Relaxed structures from a DFT study of Be on Al's site at the Al core of the 30° Shockley partial in AlAs (F-43m)

They can include metastable forms and reference structures, such as a clean host or a free molecule. Learned potentials proposed many of the starting structures, and made any amorphous part.

The defect in the dipole's cell (Al287As288Be, charge -1), relaxed in r2SCAN:
576
Lattice="21.4726 -19.6914 0.9582 20.3661 19.6914 -0.876 0 0 16.0645" pbc="T T T"
As 12.513 9.424 -0.378
Al 14.85 10.237 -0.255
Al 28.772 10.228 -0.312
As 17.218 6.143 -0.206
As 24.189 6.129 -0.175
Al 26.504 6.939 -0.229
Al 19.545 6.952 -0.173
As 19.514 9.41 -0.187
As 26.466 9.399 -0.234
Al 21.836 10.223 -0.182
As 14.876 12.698 -0.229
Al 17.207 13.516 -0.153
Al 24.149 13.497 -0.176
Al 17.288 3.688 -0.139
Al 24.265 3.67 -0.117
As 21.835 12.682 -0.146
As 17.272 15.973 -0.063
As 24.17 15.957 -0.099
Al 15.239 0.417 0.037
Al 22.075 0.398 0.029
Al 19.602 16.807 -0.041
As 12.993 -0.46 0.125
Al 26.918 -2.854 0.228
Al 13.015 -2.925 0.281
As 29.343 -6.945 0.382
As 31.693 -3.587 0.371
Al 10.744 -6.312 0.466
Al 31.671 -6.063 0.473
As 10.778 -3.899 0.471
As 8.402 -7.018 0.594
Al 6.101 -2.901 0.712
Al 34.038 -2.755 0.831
As 6.149 -0.427 0.852
Al 3.908 0.444 0.959
As 41.274 -0.422 1.065
Al 38.966 0.405 1.131
As 34.081 -0.322 1.241
As 4.235 2.888 1.208
Al 6.594 3.69 1.273
As 6.653 6.151 1.373
Al 34.495 3.715 1.487
As 34.575 6.176 1.515
Al 8.999 6.943 1.553
Al 11.347 10.277 1.607
As 11.44 2.821 1.664
As 32.24 2.864 1.664
As 13.707 6.142 1.708
Al 29.963 6.995 1.659
As 29.939 9.446 1.677
As 9.597 -0.615 1.758
Al 13.764 3.683 1.783
Al 27.739 3.67 1.831
As 20.709 6.133 1.843
As 27.666 6.137 1.771
Al 23.029 6.944 1.833
Al 16.04 6.959 1.789
As 16.022 9.418 1.766
As 22.994 9.403 1.822
Al 18.351 10.232 1.82
Al 25.31 10.214 1.782
As 25.299 12.673 1.815
As 18.459 2.862 1.891
As 25.426 2.856 1.894
Al 20.781 3.675 1.903
As 18.364 12.691 1.856
Al 20.686 13.51 1.873
Al 23.056 16.804 1.937
As 23.262 -0.421 2.038
As 30.243 -0.349 1.954
Al 25.575 0.398 2.006
As 20.738 15.971 1.959
As 16.306 -0.415 2.1
Al 11.786 0.406 2.053
Al 18.611 0.409 2.053
As 18.758 -16.82 2.21
Al 21.067 -15.988 2.171
As 21.142 -13.526 2.248
Al 21.139 -6.149 2.25
As 21.081 -3.692 2.179
Al 16.439 -2.873 2.209
Al 23.401 -2.875 2.182
Be 32.207 0.681 2.241
Al 16.512 -12.705 2.31
Al 23.463 -12.705 2.256
As 16.527 -10.244 2.333
As 23.493 -10.243 2.282
Al 18.839 -9.427 2.286
Al 25.82 -9.421 2.325
As 18.821 -6.967 2.268
As 25.82 -6.961 2.295
As 14.139 -3.707 2.308
As 28.119 -3.665 2.269
Al 30.439 -2.758 2.3
Al 14.18 -6.169 2.351
Al 28.15 -6.123 2.364
Al 9.564 -3.017 2.397
As 30.496 -10.272 2.467
Al 11.894 -9.458 2.466
As 11.88 -7.007 2.497
As 32.839 -6.939 2.511
Al 7.241 -6.21 2.614
Al 35.181 -6.14 2.723
As 7.254 -3.757 2.669
Al 7.5 0.416 2.739
As 35.235 -3.684 2.805
Al 37.583 -2.872 2.908
As 2.839 -0.422 2.975
Al 0.544 0.419 3.033
As 37.787 -0.419 3.107
Al 35.456 0.37 3.179
As 7.818 2.827 3.266
As 35.661 2.852 3.445
Al 33.426 6.984 3.539
Al 10.187 3.596 3.605
Al 31.169 3.784 3.65
As 10.181 6.08 3.59
As 12.513 9.422 3.639
As 31.105 6.232 3.658
Al 12.511 6.947 3.693
Al 28.782 10.238 3.7
As 14.944 2.858 3.831
As 28.893 2.857 3.829
As 17.212 6.135 3.812
As 24.194 6.133 3.838
Al 19.541 6.949 3.844
Al 26.509 6.951 3.781
As 19.516 9.409 3.829
As 26.472 9.411 3.78
Al 14.847 10.244 3.762
Al 21.839 10.226 3.835
As 14.865 12.707 3.787
Al 24.164 13.507 3.839
Al 29.034 0.374 3.946
As 21.951 2.857 3.92
Al 17.278 3.677 3.881
Al 24.264 3.673 3.893
As 21.846 12.688 3.869
Al 17.199 13.519 3.865
As 24.218 15.974 3.914
As 26.711 -0.415 4.042
Al 22.1 0.401 4.034
As 17.254 15.977 3.958
Al 19.582 16.806 3.978
As 19.797 -0.419 4.053
Al 15.085 0.41 4.076
As 22.221 -16.811 4.172
Al 17.587 -16.002 4.231
Al 24.548 -15.981 4.181
As 17.608 -3.697 4.213
As 24.581 -3.693 4.211
Al 19.916 -2.874 4.179
Al 26.907 -2.859 4.241
As 12.747 -0.428 4.19
As 17.666 -13.533 4.301
As 24.626 -13.521 4.266
Al 19.977 -12.709 4.263
Al 26.958 -12.703 4.329
As 20 -10.245 4.291
As 26.996 -10.238 4.345
Al 22.32 -9.426 4.286
As 15.354 -6.978 4.343
As 22.308 -6.966 4.266
Al 17.661 -6.154 4.278
Al 24.634 -6.149 4.289
Al 12.957 -2.884 4.301
As 13.068 -10.26 4.442
Al 15.372 -9.435 4.353
Al 29.331 -9.414 4.449
As 29.348 -6.94 4.395
As 31.708 -3.58 4.373
Al 10.69 -6.153 4.49
Al 31.677 -6.059 4.483
As 10.645 -3.659 4.502
As 8.395 -6.997 4.609
Al 6.173 -2.9 4.723
Al 32.282 0.669 4.659
Al 34.082 -2.832 4.82
As 6.435 -0.433 4.818
Al 4.091 0.414 4.945
As 41.202 -0.421 5.092
As 34.4 -0.434 5.241
Al 38.896 0.411 5.155
As 4.266 2.871 5.214
Al 6.612 3.68 5.272
As 6.663 6.144 5.377
Al 34.55 3.742 5.469
As 34.59 6.196 5.529
As 32.28 2.957 5.641
Al 9.003 6.942 5.562
Al 11.346 10.277 5.622
As 11.396 2.791 5.705
As 13.695 6.124 5.728
Al 29.957 6.999 5.68
As 29.937 9.449 5.695
Al 13.741 3.658 5.809
Al 27.724 3.679 5.813
As 27.66 6.143 5.784
Al 16.031 6.949 5.805
Al 23.031 6.943 5.847
As 16.018 9.411 5.778
As 22.993 9.401 5.839
Al 18.349 10.228 5.834
Al 25.309 10.21 5.799
As 25.294 12.667 5.836
As 30.322 -0.342 5.949
As 18.465 2.862 5.905
As 25.416 2.858 5.907
Al 20.785 3.675 5.918
As 20.711 6.132 5.858
As 18.365 12.688 5.866
Al 20.688 13.51 5.884
Al 23.062 16.809 5.937
Al 18.626 0.408 6.037
Al 25.544 0.399 6.028
As 20.744 15.971 5.963
As 16.326 -0.421 6.053
As 23.24 -0.423 6.065
As 18.741 -16.818 6.225
Al 21.056 -15.987 6.188
As 21.079 -3.692 6.202
Al 16.439 -2.878 6.209
Al 23.398 -2.876 6.2
As 21.136 -13.525 6.264
Al 16.526 -12.693 6.323
Al 23.457 -12.699 6.272
As 23.491 -10.238 6.298
Al 18.843 -9.422 6.305
Al 25.82 -9.419 6.342
As 18.821 -6.964 6.29
As 25.822 -6.958 6.311
Al 21.138 -6.149 6.269
As 14.141 -3.716 6.285
As 28.13 -3.661 6.278
Al 30.457 -2.764 6.304
Al 11.656 0.391 6.272
As 16.531 -10.235 6.355
Al 11.894 -9.463 6.448
As 11.882 -7.013 6.444
Al 14.184 -6.175 6.351
Al 28.154 -6.122 6.378
As 30.497 -10.273 6.48
As 32.836 -6.939 6.526
Al 7.236 -6.222 6.642
Al 9.536 -3.013 6.635
As 7.231 -3.773 6.724
Al 35.178 -6.146 6.752
As 35.223 -3.688 6.851
Al 37.571 -2.871 6.935
As 2.866 -0.415 6.919
Al 0.564 0.419 6.999
Al 7.366 0.441 6.961
As 37.754 -0.414 7.17
As 9.539 -0.606 7.257
Al 35.441 0.433 7.281
As 7.779 2.861 7.304
As 35.657 2.892 7.469
Al 10.164 3.614 7.636
Al 31.135 3.738 7.643
As 10.173 6.092 7.609
Al 33.424 6.994 7.552
As 31.113 6.197 7.666
Al 12.508 6.95 7.709
As 12.513 9.423 7.654
Al 28.773 10.227 7.718
As 14.967 2.861 7.844
As 28.859 2.878 7.828
As 17.218 6.144 7.827
Al 26.504 6.94 7.8
As 19.514 9.41 7.846
As 26.466 9.399 7.798
Al 14.85 10.236 7.777
As 14.876 12.698 7.802
Al 29.05 0.425 7.888
As 21.948 2.855 7.939
Al 17.289 3.689 7.894
Al 24.263 3.67 7.912
As 24.189 6.129 7.857
Al 19.545 6.953 7.859
Al 21.836 10.223 7.851
As 21.834 12.683 7.887
Al 17.208 13.515 7.878
Al 24.149 13.497 7.856
As 24.17 15.957 7.933
As 26.737 -0.41 8.03
As 17.273 15.974 7.966
Al 19.604 16.807 7.991
As 19.762 -0.416 8.078
Al 15.239 0.417 8.07
Al 22.075 0.398 8.058
As 22.226 -16.811 8.179
Al 24.556 -15.984 8.185
As 17.59 -3.69 8.231
As 24.587 -3.689 8.225
Al 19.903 -2.872 8.196
Al 26.915 -2.858 8.249
As 12.994 -0.46 8.158
Al 17.598 -15.993 8.253
As 17.668 -13.527 8.319
As 24.628 -13.524 8.273
Al 19.98 -12.706 8.281
Al 26.963 -12.714 8.339
As 20.004 -10.244 8.308
Al 22.323 -9.425 8.304
As 22.312 -6.965 8.282
Al 17.651 -6.15 8.296
Al 24.637 -6.146 8.304
Al 13.015 -2.925 8.313
As 26.996 -10.248 8.359
Al 15.362 -9.429 8.37
As 15.338 -6.969 8.362
As 29.342 -6.948 8.412
As 31.69 -3.591 8.395
As 13.048 -10.237 8.459
Al 29.33 -9.421 8.464
Al 10.744 -6.312 8.498
Al 31.672 -6.071 8.502
As 10.779 -3.899 8.503
As 8.402 -7.019 8.626
Al 6.101 -2.902 8.745
Al 34.044 -2.815 8.855
As 6.148 -0.427 8.884
Al 3.907 0.444 8.991
As 41.275 -0.421 9.096
Al 38.969 0.41 9.156
As 4.234 2.888 9.24
As 34.211 -0.374 9.256
Al 6.593 3.69 9.305
As 6.653 6.15 9.405
Al 34.542 3.74 9.507
As 34.583 6.194 9.545
Al 8.999 6.941 9.585
Al 11.347 10.274 9.64
As 11.44 2.821 9.697
As 32.234 3.017 9.665
As 13.707 6.142 9.74
Al 29.96 6.996 9.687
As 29.939 9.446 9.709
As 9.596 -0.615 9.79
Al 13.764 3.683 9.816
As 27.665 6.137 9.802
Al 16.04 6.959 9.822
As 16.022 9.418 9.799
Al 25.311 10.214 9.815
As 25.299 12.672 9.847
As 30.078 -0.428 9.948
As 18.46 2.862 9.924
As 25.425 2.856 9.926
Al 20.781 3.675 9.936
Al 27.734 3.673 9.858
As 20.709 6.133 9.875
Al 23.03 6.944 9.865
As 22.994 9.403 9.855
Al 18.351 10.232 9.852
As 18.364 12.692 9.888
Al 20.686 13.511 9.905
Al 25.572 0.399 10.034
As 20.738 15.971 9.992
Al 23.056 16.804 9.969
As 16.307 -0.414 10.133
As 23.26 -0.421 10.07
Al 11.786 0.405 10.086
Al 18.613 0.409 10.086
As 18.756 -16.818 10.24
Al 21.068 -15.989 10.202
As 21.081 -3.691 10.212
Al 16.439 -2.872 10.242
Al 23.401 -2.875 10.214
As 21.141 -13.527 10.28
Al 16.523 -12.696 10.34
Al 23.462 -12.707 10.288
As 23.49 -10.246 10.315
Al 18.842 -9.424 10.318
As 18.822 -6.965 10.3
As 25.812 -6.969 10.327
Al 21.139 -6.149 10.282
As 14.14 -3.707 10.341
As 28.1 -3.686 10.301
Al 30.427 -2.826 10.336
Al 32.213 0.665 10.338
As 16.53 -10.237 10.365
Al 25.818 -9.428 10.357
Al 14.181 -6.169 10.383
Al 28.142 -6.142 10.397
Al 9.564 -3.017 10.43
As 30.495 -10.273 10.499
Al 11.895 -9.459 10.498
As 11.88 -7.007 10.53
As 32.839 -6.941 10.543
Al 7.242 -6.211 10.646
As 7.255 -3.758 10.702
Al 35.183 -6.152 10.759
As 35.238 -3.694 10.846
Al 7.499 0.416 10.771
Al 37.59 -2.883 10.942
As 2.838 -0.422 11.008
As 37.817 -0.43 11.146
Al 0.542 0.419 11.067
Al 35.512 0.37 11.249
As 7.818 2.827 11.298
As 35.662 2.854 11.479
Al 10.187 3.596 11.638
As 10.181 6.079 11.623
Al 33.433 6.985 11.577
Al 31.149 3.813 11.714
As 31.103 6.25 11.697
Al 12.511 6.947 11.726
As 12.512 9.421 11.672
Al 28.783 10.235 11.734
As 17.212 6.135 11.844
Al 26.51 6.949 11.817
As 26.473 9.41 11.813
Al 14.847 10.242 11.796
As 14.866 12.705 11.825
As 14.944 2.858 11.864
As 28.89 2.856 11.859
Al 17.278 3.676 11.914
Al 24.266 3.672 11.929
As 24.195 6.132 11.871
Al 19.541 6.949 11.877
As 19.516 9.409 11.861
Al 21.839 10.225 11.867
As 21.846 12.688 11.901
Al 17.2 13.516 11.899
Al 24.164 13.507 11.872
As 24.218 15.974 11.947
Al 29.002 0.377 12.002
As 21.953 2.857 11.953
As 17.255 15.974 11.995
Al 19.584 16.805 12.012
As 19.8 -0.419 12.087
As 26.693 -0.421 12.08
Al 15.085 0.41 12.108
Al 22.104 0.401 12.07
As 22.219 -16.811 12.205
Al 24.547 -15.982 12.214
As 17.609 -3.696 12.246
As 24.577 -3.696 12.244
Al 19.917 -2.874 12.212
As 12.747 -0.428 12.222
Al 17.595 -16 12.265
As 17.666 -13.532 12.334
As 24.625 -13.522 12.299
Al 19.978 -12.709 12.296
As 20 -10.246 12.324
Al 22.32 -9.427 12.319
As 22.306 -6.967 12.299
Al 17.662 -6.154 12.311
Al 24.632 -6.152 12.322
Al 12.957 -2.884 12.334
Al 26.903 -2.867 12.279
Al 26.958 -12.705 12.362
As 26.995 -10.24 12.378
Al 15.373 -9.434 12.386
As 15.354 -6.977 12.375
As 29.346 -6.944 12.429
As 31.706 -3.586 12.413
As 13.069 -10.259 12.476
Al 29.331 -9.417 12.483
Al 10.69 -6.154 12.522
Al 31.677 -6.07 12.519
As 10.645 -3.66 12.534
As 8.395 -6.999 12.642
Al 6.173 -2.9 12.755
Al 34.085 -2.844 12.864
As 6.435 -0.433 12.85
Al 32.287 0.663 12.929
Al 4.091 0.414 12.977
As 41.205 -0.421 13.129
Al 38.901 0.411 13.206
As 4.265 2.871 13.247
As 34.429 -0.443 13.298
Al 6.612 3.68 13.304
As 6.662 6.144 13.41
Al 34.566 3.738 13.521
As 34.591 6.193 13.567
Al 9.003 6.942 13.595
As 11.396 2.791 13.738
As 32.276 2.994 13.698
Al 29.958 6.997 13.731
As 29.938 9.447 13.732
Al 11.346 10.278 13.655
Al 13.74 3.658 13.841
As 13.695 6.123 13.76
As 27.662 6.139 13.818
Al 16.031 6.949 13.837
As 16.019 9.41 13.812
Al 25.309 10.209 13.832
As 18.465 2.862 13.937
As 25.42 2.856 13.942
Al 27.73 3.674 13.863
As 20.711 6.132 13.89
Al 23.031 6.943 13.879
As 22.993 9.401 13.871
Al 18.349 10.227 13.867
As 18.366 12.687 13.9
As 25.294 12.666 13.868
Al 20.688 13.51 13.917
As 30.279 -0.359 14.002
Al 20.785 3.675 13.951
As 20.744 15.97 13.997
Al 23.062 16.809 13.97
As 16.327 -0.421 14.086
As 23.244 -0.423 14.102
Al 18.626 0.408 14.069
Al 25.55 0.399 14.08
Al 21.055 -15.987 14.222
As 21.079 -3.692 14.235
Al 16.439 -2.878 14.241
Al 23.398 -2.876 14.236
As 18.739 -16.817 14.262
As 21.136 -13.525 14.298
Al 23.457 -12.699 14.305
As 23.491 -10.239 14.331
Al 18.843 -9.423 14.338
As 18.821 -6.964 14.323
As 25.821 -6.958 14.344
Al 21.138 -6.149 14.302
As 14.141 -3.716 14.318
As 28.126 -3.663 14.316
Al 11.656 0.391 14.304
Al 16.527 -12.694 14.359
As 16.531 -10.236 14.388
Al 25.82 -9.42 14.375
Al 14.184 -6.175 14.384
Al 28.153 -6.124 14.413
Al 30.459 -2.786 14.357
As 30.497 -10.273 14.514
Al 11.894 -9.464 14.483
As 11.882 -7.013 14.476
As 32.836 -6.938 14.563
Al 7.236 -6.222 14.674
Al 9.536 -3.013 14.667
Al 35.177 -6.141 14.789
As 7.231 -3.773 14.756
As 35.219 -3.684 14.899
Al 37.57 -2.871 14.972
As 2.868 -0.415 14.952
Al 0.566 0.419 15.035
Al 7.366 0.441 14.993
As 37.745 -0.415 15.212
As 9.539 -0.606 15.288
As 7.779 2.861 15.336
Al 35.42 0.414 15.39
As 35.656 2.882 15.519
As 10.173 6.092 15.641
Al 33.423 6.991 15.594
Al 10.165 3.614 15.668
As 31.117 6.183 15.71
Al 12.508 6.95 15.742
Al 31.157 3.717 15.76
As 14.966 2.86 15.876
As 28.868 2.872 15.87
Al 29.084 0.417 16.009
As 21.949 2.854 15.971
As 19.762 -0.416 16.11
As 26.757 -0.407 16.076
As 22.227 -16.811 16.212
Al 24.556 -15.984 16.217
Al 19.903 -2.872 16.229
Al 17.591 -15.997 16.293
As 24.629 -13.523 16.306
Al 19.978 -12.707 16.316
As 20.004 -10.245 16.341
Al 22.323 -9.424 16.337
As 22.313 -6.965 16.315
Al 17.65 -6.151 16.329
Al 24.638 -6.144 16.338
As 17.59 -3.691 16.264
As 24.59 -3.687 16.259
As 17.667 -13.53 16.355
Al 26.963 -12.713 16.372
As 26.997 -10.247 16.392
Al 15.361 -9.431 16.404
As 15.337 -6.97 16.395
As 13.048 -10.239 16.492
Al 29.33 -9.419 16.498
